Calculated properties

crystal; space group; case; functional; remark; result
ZrHfGe; P-62m; -; r²SCAN; -; density of states within about 0.4 eV of the Fermi energy 0.546 states/eV per atom
NiSiP2(11-20); P3m1; 6.9 Å thick film; r²SCAN; -; density of states within about 0.2 eV of the Fermi energy 0.523 states/eV per atom
Y5SiSe5(100); C2/m; 12.1 Å thick film; HSE12; -; density of states within about 0.2 eV of the Fermi energy 0.223 states/eV per atom
Y3Bi2S; P-3m1; (11-20) surface, 8.4 Å film; HSE06; -; calculated band gap E_g 0.00 eV
RuRh2Pd; R-3m; (11-20) surface, 5.4 Å film; HSE06; -; E_vac − E_F 4.83 eV
WMnPd14; P4/mmm; -; r2SCAN+rVV10; -; "density of states within about 0.4 eV of the Fermi energy 0.956 states/eV per atom; degree of spin polarisation around E_F -2.66 %; maximum local spin moment 4.214 Bohr magnetons"
RuZnO4; P2/c; (001) surface, 7.5 Å film; r²SCAN; -; IP 6.42 eV
Y21Se12Cl2; P1; two solute atoms near each other; PBEsol; -; "density of states within about 0.4 eV of the Fermi energy 0.721 states/eV per atom; defect–defect interaction energy (negative if attractive) 0.051 eV"
RbGeSbBr6; P312; F_i[0], 27-atom simulation cell; DD-RSH-CAM; doubtful; total spin moment per cell 1 Bohr magnetons
In2PAs; Pca21; -; PET-OMat-S (machine-learned potential); -; E_form -0.11 eV atom⁻¹
Cd2Mg2S3Se(010); Cm; 6.2 Å thick film; LDA; -; CBM depth below vacuum 3.90 eV
TaNb2VN4; P-6m2; (11-20) surface, 5.8 Å film; PBEsol; doubtful; net magnetic moment μ 0.12 Bohr magnetons per atom
Zr2Se(11-20); P63/mmc; 6.9 Å thick film; PBEsol; -; surface energy 1.62 J/m^2
layered hexagonal MoMgN2; -; Sn_Mo, sublattice concentration 1/8; PBEsol; -; energy of substitution 6.22 eV
AlB4P3As2; R3m; V_Al[0], 70-atom simulation cell; GFN1-xTB (tight binding); -; calculated HOMO-LUMO gap 0.000 eV
BaPt2Al2; P4/nmm; -; HSE06; -; density of states within about 0.4 eV of the Fermi energy 0.462 states/eV per atom